{"compound": "tetragonal AgZnPSe4", "space_group": "I-4", "method": "at 0 K, r2SCAN+rVV10", "max. clamped EO coefficient rij [pm/V]": 7.16, "clamped (n³r)_max [pm/V]": 125.2, "highest ratio of constant-strain n³r to relative permittivity along the field [pm/V]": 12.46}
{"compound": "orthorhombic LiAg2SbS4", "space_group": "Pmn2_1", "method": "at 0 K, r2SCAN", "max. clamped EO coefficient rij [pm/V]": 6.20, "largest product of refractive index cubed and clamped Pockels coefficient [pm/V]": 99.6, "n³r^S/ε in the optimum orientation (ε ∥ applied field) [pm/V]": 11.46}
{"compound": "LiVO3", "space_group": "R3c", "method": "at 0 K, r2SCAN+rVV10", "max. clamped EO coefficient rij [pm/V]": 19.49, "largest product of refractive index cubed and clamped Pockels coefficient [pm/V]": 237.1, "n³r^S/ε in the optimum orientation (ε ∥ applied field) [pm/V]": 15.88}
{"compound": "orthorhombic YCu3Sc2S6", "space_group": "Pnma", "method": "at 0 K, the Pockels tensor", "max. clamped EO coefficient rij [pm/V]": 0.00, "highest ratio of constant-strain n³r to relative permittivity along the field [pm/V]": 0.00, "clamped (n³r)_max [pm/V]": 0.0}